Simulation summary

| crystal | space group | case | theory | lowest optical phonon frequency at Γ (imaginary shown as negative) [1/cm] |
|---|---|---|---|---|
| ordered Sn₀.₅Si₀.₅O₂ | Cmmm, No. 65 | (001) biaxial strain, ε = +1.6% | PBEsol | 145.4 |